First-principles data

formula & system & functional & remark & energy difference ΔE relative to the rutile structure [meV per formula unit] \\
\hline
Ba-substituted, oxygen-deficient TiO2 (α-PbO2 type, 1 Ti replaced and 1 O removed per 8 f.u.) & most favorable arrangement found, no external stress & PBEsol & the same calculation in r2SCAN+rVV10 missed its lab check; the rutile cell is partly reconstructed; the α-PbO2-type cell is probably only metastable; the α-PbO2-type cell is partly reconstructed; these methods wrongly put other TiO2 phases below rutile; the α-PbO2-type cell's phonons weren't tested & -22.6 \\